Crystal & System & Functional & Remark & Barrier height from the adsorbed reactant to the transition state [eV] \\
\hline
the reaction CH3CH2CH2CH* → CH3CH2CH2C* + H* on Ru(10-11) & - & rev-vdW-DF2 & this method missed its lab check & 0.17 \\
MoCl$_5$* dissociation to MoCl$_4$* + Cl* on H/Mo(110) with 5.3 H atoms/nm² & slab area 1.12 × 10⁻¹⁴ cm² per cell & rev-vdW-DF2 & this method missed its lab check on clean surfaces' barriers; it may split as it lands; further bonds break past the saddle & 0.00 \\